First-principles data

1. Cu2LiAsS4 (I-42m, no. 121): DFT-PBEsol average volume per atom 18 Å³/atom
2. AgLi4Cl5 (R-3m, no. 166): DFT-r2SCAN average volume per atom 18 Å³/atom
3. In2AuNi (P-3m1, no. 164): DFT-r2SCAN formation energy per atom -0.2 eV atom⁻¹
4. CaSrSTe (R3m): DFT-PBEsol formation energy per atom -1.9 eV atom⁻¹
5. HgCa3F8 (Pm-3m, no. 221): DFT-HSE06 theoretical E_gap 5.1 eV
6. Ni3Co (I4/mmm, no. 139): DFT-r2SCAN formation energy per atom 0.0 eV atom⁻¹
7. ZnRbP (P4/nmm, no. 129): PET-OMat-S (machine-learned potential) modulus of rigidity (Hill average) 16.24 GPa, Hill-averaged Young's modulus 39.61 GPa, second-order elastic constant C11 61.23 GPa, second-order elastic constant C12 17.28 GPa, second-order elastic constant C13 14.11 GPa, second-order elastic constant C33 23.22 GPa
8. Nb4CN (Cmmm), on the lattice of Hf4CN: MS1 density of states within about 0.2 eV of the Fermi energy 0.729 states/eV per atom
9. Ag2Au3 (C2/m, no. 12), -1.2% biaxial strain in the (001) plane: SevenNet-l3i5 (machine-learned potential) average volume per atom 18 Å³/atom
10. La2RuSe (P4/mmm): MACE-MPA-0 (machine-learned potential) modulus of rigidity (Hill average) 23.53 GPa, Hill-averaged Young's modulus 63.07 GPa, second-order elastic constant C11 87.76 GPa, second-order elastic constant C12 70.56 GPa, second-order elastic constant C13 32.77 GPa, second-order elastic constant C33 146.4 GPa
11. TiV2Mo (Fm-3m): PET-OMat-S (machine-learned potential) average volume per atom 15 Å³/atom
12. Tl2Ba3O6 (I4/mmm, no. 139): DFT-PBEsol (remark: without LO-TO splitting) highest-frequency Γ mode without LO–TO splitting 515 cm-1